DFT-PBEsol gives Pt₆Au₅Zn in P6̄m2, hexagonal ((101̄0) biaxial strain, ε = +0.8%) a cell volume per atom of 15.8 Å^3/atom.